Simulation summary

diffusion of the interstitial N along the Σ3 (112)[1-10] symmetric tilt grain boundary in CsCl-type NiAl | DFT (PBEsol) (remark: not checked against measurements) | migration barrier along [11̄0]: 0.66 eV | migration barrier along [111̄]: 1.18 eV | migration barrier along the easiest direction, referenced to bulk: 0.15 eV | migration barrier in the easiest direction minus the bulk's, plus the segregation energy: -0.50 eV
C54 TiSi2(001) / about 10 Å of melt-quenched TaN / C54 TiSi2(001) junction, the lowest in energy of 3 small samples, listed from the bottom up, close-packed rows parallel, with a the shortest axis and c the longest | RPBE (remark: the same calculation in r2SCAN missed its lab check; a learned potential made the glass; the parted faces rebuild) | relaxed work of separation at the weakest rigid cut: 2.55 J m⁻²
Al₃Ta intermetallic (I4/mmm, No. 139), jump of one matrix tantalum atom into an adjacent vacant tantalum site, TiAl3-type (D0_22), jump distance 3.84 Å, fractional displacement (0, -1, 0) | r2SCAN + a wind-force scattering model (remark: this method missed its lab check; the scattering model may not suit this case; may be far off, as the crystal has few carriers; another atom leaves its site on the way; its sign is often wrong in transition metals) | electromigration wind-force coefficient K, Z*_wind × ρ, with j parallel to the jump vector (negative = force in the direction of electron flow): -530 μΩ-cm
Al (Fm3̄m, No. 225), Cu-S complex (substitutional Cu and off-center substitutional S on two Al sites), 108 atoms in the defect-free supercell | DFT (r2SCAN) (remark: not checked against measurements; may include binding to the vacancy beside S; may not be converged with the k-mesh; only an order of magnitude, with no vibrational entropy) | log₁₀ K_eq for the pairing reaction X + Y ⇌ XY at 100 °C (dilute limit, concentrations normalized per host atom): 2.1 | log₁₀ K_eq for the pairing reaction X + Y ⇌ XY at 400 °C (dilute limit, concentrations normalized per host atom): 1.6
Ru monomer on Co(0001) with a quarter of the first-layer atoms replaced by Mo | r2SCAN+rVV10 (remark: not checked against measurements; functionals disagree on its spin; the added element's arrangement is assumed) | E_d (hopping, easiest direction): 0.261 eV
gas-phase reaction InMe2(NH2) → InMe(NH2) + Me | a collision-limit estimate on r2SCAN-D4//PBE0-D3(BJ) (remark: not checked against measurements) | log₁₀ of the upper-bound high-pressure-limit rate coefficient in s⁻¹ at 200 °C: -8.0 | log₁₀ of the upper-bound high-pressure-limit rate coefficient in s⁻¹ at 300 °C: -3.4 | log₁₀ of the upper-bound high-pressure-limit rate coefficient in s⁻¹ at 400 °C: -0.1
V_Sc on the Sc/Si-terminated (010) surface of CrB-type ScSi, unreconstructed, termination with the lowest surface energy | DFT (r2SCAN) (remark: not checked against measurements; uses lower magnetic states in which it wasn't relaxed) | hTST prefactor for jumps across [001]: 21 THz | unstable-mode frequency at the saddle point, across [001] (magnitude): 3.5 THz
ferroelectric orthorhombic HfO₂, v_{O} defect, O site surrounded by 4 Hf atoms averaging 2.18 Å away, m_tot(q = 0) = 0 μB, m_tot(q = -1) = 1 μB | DFT (r2SCAN) (remark: from an extrapolated curve; such values missed their lab check) | E_rel (q = -1, from the q = 0 geometry): 0.69 eV | Huang–Rhys factor S for relaxation in charge state -1 from the geometry of charge state 0: 20
reaction Ni(EtCp)* → Ni* + (EtCp)* on Si-terminated NiSi2(111) | rev-vdW-DF2 | breaking Ni-C bond distance at the TS: 2.74 angstrom | TS imaginary mode frequency with a frozen slab (absolute value): 84 cm^-1 | net atomic Bader charges summed over the adsorbate in the transition state: -0.72 e | E_ZPE(TS) − E_ZPE(IS): -0.03 eV
Si3N4 on Si(001), N atom (bonded to 4 Si at 1.83 to 1.95 Å; 5.4 Å from the defect's centre; 0.6 Å into the amorphous Si3N4 from the interface) at a Si vacancy with added 2 H (charge +1; spin moment 1 μB; 3.8 Å into the Si from the interface) in a stack | PBEsol ΔSCF on HSE06 geometries (remark: atoms' shifts narrowly missed their lab check; one small model of the interface; the mean of any spin-split line) | ΔE_B(N 1s) referenced to the average line position inside the a-Si₃N₄ layer without the defect: 1.39 eV
Al₂O₃ (aluminum oxide) (R3̄c, No. 167), corundum structure, under hydrostatic tension | DFT (r2SCAN) (remark: not checked against measurements; in r2SCAN an instability sets in before the peak) | theoretical strength in hydrostatic tension at the first true-stress peak: 42.9 GPa | average engineering linear strain at the stress maximum: 12 % | ideal-strength-to-triaxial-modulus ratio σ_id/(3B): 0.055
a free-standing (011) film of 8 cation layers cut from polar orthorhombic (Pca21) ZrO2, polar axis c, with 1 × (O replaced by N on the positive face and O replaced by F on the negative face) per 38 Å² cell | r2SCAN on r2SCAN+rVV10 geometries (remark: not checked against measurements) | surface energy (mean of both faces, relative to the crystal and free HF and NH3 and H2O at 0 K): 1.71 J m⁻² | energy relative to the bulk monoclinic (P21/c) phase and free HF and NH3 and H2O at 0 K: 554.8 meV per cation | parent-crystal ΔE vs. bulk monoclinic (P21/c): 50.0 meV per cation | vacuum-level shift on going from the negatively to the positively polarised face: -0.04 eV
Ge(111) with a full layer of Cl, one on each top Ge atom, etch step (*Ge)GeCl3 → *GeCl + GeCl2(g) (GeCl2 leaving; once the site has reacted with 2 HCl), 1.25 nm² surface cell | HSE06-D3(BJ)//r2SCAN+rVV10 (remark: not checked against measurements; includes the strain of a crowded layer) | reaction energy to the adsorbed products, before desorption: -0.35 eV
BCl3 adsorbed on bare Ru(0001), coverage 0.99 per nm², reacted: split into BCl2 (on Ru) and Cl (on Ru), 1 B-Cl bond opened | vdW-DF2 (remark: the same calculation in r2SCAN+rVV10 missed its lab check; other products may be lower) | reactive chemisorption energy, gas-phase reference (negative = exothermic): -1.43 eV
diamond cubic Si (Fd3̄m, No. 227), Sc_{Si} defect, charge -1, atom: Si with 3 Si at 2.32 Å and 1 Sc at 2.60 Å, 2.6 Å from the defect | HSE06 ΔSCF on r2SCAN geometries (remark: such values missed their lab check; one k-point can split like atoms by about 0.3 eV; the frozen core may make Si's shifts 10 to 20% too large) | Si 2p core-level shift (CLS) referenced to the ideal bulk crystal: -1.22 eV
GaN (P63mc) with Si on 2.78% of the Ga sites (1.2×10²¹ cm⁻³), periodic array of neutral dopants, at the undoped r2SCAN lattice, no spin-orbit coupling | LAK on r2SCAN geometries (remark: the same calculation in HSE06 missed its lab check) | rigid-band optical mass m*_opt along c of the undoped crystal at matched electron density: 0.427 m₀ | m_opt,⊥c (undoped host, RBA, matched electron concentration): 0.478 m₀